{"compound": "Ru(0001) (clean surface)", "system": "surface Ru atom (bonded to 9 Ru, and to O of the adsorbate; level with the adsorbate-free surface's top heavy atom) beside intact adsorbed MeCHO, areal coverage of 0.99 per square nanometer", "method": "r2SCAN+rVV10", "remark": "at best metastable, as a reacted form is lower", "lower end of the Ru–Ru bond-length range [Å]": 2.59, "d_max(Ru–Ru) [Å]": 2.74, "distance from surface Ru to the bonded O atom of the adsorbate [Å]": 2.14}